| Compound | Symmetry | Theory | K0 [GPa] |
|---|---|---|---|
| TaAsP | P4/nmm | DFT (PBEsol) | 160 |